* CH2C(O)CHCCCH(ads) → CH2C(O)CHCC(ads) + CH(ads) on Rh(100): rev-vdW-DF2 (remark: not checked against measurements) reaction energy (each species adsorbed separately) -0.66 eV
* reaction IrCp(CO)* → Ir(Cp)* + CO* on Ir(100): optB88-vdW//rev-vdW-DF2 (remark: this method puts whole depositions too far uphill; an adsorbate's ring lies on the surface, and has nearly left its metal) reaction energy (each species adsorbed separately) -0.41 eV